DFT results

compound, symmetry, theory, cell volume per atom [Å^3/atom]
Sr2YBiO6, "Pn-3, No. 201", DFT-r2SCAN, 15